First-principles data

According to r²SCAN, the (11-20) surface of BaGaSnH in P3m1 (4.5 Å film) has a computed bandgap of 0.58 eV. At the r²SCAN+SOC level, a neutral Sb vacancy in AuNiSb in F-43m (24-atom cell, from the pure elements) shows a defect formation energy of 2.39 eV. According to r²SCAN, the point defect V_Zr× in ZrS2I2 in C2/m, monoclinic (30-atom cell, from the pure elements) (remark: doubtful: it includes the strain energy of another functional's geometry) has a defect formation energy of 7.37 eV. According to LDA+U, VKS2O8 in C2/m, monoclinic (remark: doubtful) has a computed largest eigenvalue gap in the neighborhood of the Fermi level of 0.882 eV. At the PBEsol level, the point defect V_S× in Cd2SSe in P-4m2, tetragonal (32-atom cell) shows a computed largest eigenvalue gap in the neighborhood of the Fermi level of 1.299 eV and a computed energy gap between occupied and unoccupied states of 1.299 eV. According to BLYP, the point defect La_Y (site 2 of 4) in InSc3Y4N8 in Imm2, orthorhombic (1 in 8) (remark: doubtful: the cells may differ in a second way, such as a distortion that only some of them made, so their differences needn't come from the stated change) has a computed largest eigenvalue gap in the neighborhood of the Fermi level of 0.738 eV and a computed energy gap between occupied and unoccupied states of 0.738 eV. At the r²SCAN level, FeCu4Se4 in I-42m shows a total magnetic moment per atom of 0.44 μB per atom. At the PBEsol level, the point defect Cl_I (3-fold site) in TlCsI4 in P21/c, monoclinic (1 in 16) shows a computed largest eigenvalue gap in the neighborhood of the Fermi level of 1.896 eV and a computed energy gap between occupied and unoccupied states of 1.194 eV. At the PBEsol level, the point defect Pd_Ni in NiCa2N2 in I4/mmm, tetragonal (1 in 6) (remark: doubtful: it relaxed to a cell whose proportions differ from the given one's by over 8%) shows a cell spin magnetic moment of 0.206 μ_B and a largest on-site spin moment of 0.934 μ_B. At the LDA level, the (001) face of Au2PdMg8 in Immm, orthorhombic (18.7 Å film) shows an E_vac − EF of 4.05 eV. At the HSE12s level, a (111) film of La6CSb2 (about 12 Å thick (on the ordered crystal's own axes)) shows an E_vac − EF of 2.91 eV. According to LDA, the point defect In_Al× (site 1 of 3) in Al3GaIn3P7 in Imm2, orthorhombic (28-atom cell) has a computed largest eigenvalue gap in the neighborhood of the Fermi level of 1.291 eV and a computed energy gap between occupied and unoccupied states of 1.291 eV. At the rev-vdW-DF2 level, Ta substituting for Ti in ZrTi2Te6 in P-31m (1 in 6) shows a substitution energy of 1.24 eV. According to mBEEF, NiAs-type BaO in P63/mmc (remark: doubtful: it includes the strain energy of another functional's geometry) has a formation energy per atom of -2.80 eV per atom. Experimentally, BaO (Fm-3m) has a formation enthalpy of -553.5 kJ/mol. At the HSE06 level, MgSc2In in C2/m shows an average DOS within approximately ±0.4 eV of the Fermi level of 0.582 states/eV per atom, a VRH shear modulus G of 44.45 GPa, a Young's modulus (Voigt–Reuss–Hill average) of 108.1 GPa, a Poisson's ratio from the Hill-averaged bulk and shear moduli of 0.215, a longitudinal sound speed in the polycrystalline material of 5.387 km/s and a transverse sound velocity vt of the polycrystalline aggregate of 3.244 km/s. At the r²SCAN level, a neutral Ni-on-Cu antisite in Ni5CuGe2 in Pbam (32-atom cell) shows an average DOS within approximately ±0.4 eV of the Fermi level of 0.489 states/eV per atom. At the PBEsol level, the point defect Ge_Al (10-fold site) in Al8Mn4La in C2/m, monoclinic (1 in 16) (remark: not the ground state) shows a substitution energy of -0.09 eV. According to PBEsol, the point defect Ga_Y× (next to 3 Ga and 4 Pt) in Ga3PtY4 in P1, triclinic (32-atom cell) has an average DOS within approximately ±0.4 eV of the Fermi level of 0.770 states/eV per atom. At the HSE06 level, the point defect V_Nb× in WNb3 in R-3m, rhombohedral (32-atom cell, Nb-rich) (remark: doubtful: it includes the strain energy of another functional's geometry) shows a defect formation energy of 3.26 eV. According to BEEF-vdW, the (11-20) surface of Cu3Sn in P63/mmc (13.7 Å film) (remark: doubtful: it includes the strain energy of another functional's geometry) has a surface energy of 0.93 J/m2. At the r²SCAN level, Ga substituting for Al (14-fold site) in IrCuAl2 in Cmme (1 in 24) shows an a of 5.077 angstrom, a b of 8.055 angstrom, a unit cell dimension c of 5.204 angstrom, an average distance from the dopant site to its 14 nearest neighbors of 2.766 angstrom and a change in cell volume per atom of 0.095 %. At the SG4 level, TiRh4ZnInGa in I-4m2 (remark: doubtful: it includes the strain energy of another functional's geometry) shows a formation energy per atom of -0.66 eV per atom. At the PBEsol+DMFT level, Rh substituting for Sn (6-fold site) in Pt2Sn3 in P63/mmc (5.56% Rh) shows a maximum dynamically screened moment of a d shell in the paramagnetic state of 0.194 μ_B and a largest instantaneous d-electron local moment of 1.231 μ_B. At the rVV10 level, the point defect Bi_S (site 4 of 4) in VWS2Se2 in P1, triclinic (1 in 8) shows a substitution energy of 2.40 eV.